First-principles data

At the r²SCAN level, CaCuGeSi2 (space group I4mm, #107) shows a V/N of 17.6 Å³ per atom. At the r²SCAN level, Na2AcLuTe4 (space group P2/m, #10) shows a V/N of 34.0 Å³ per atom.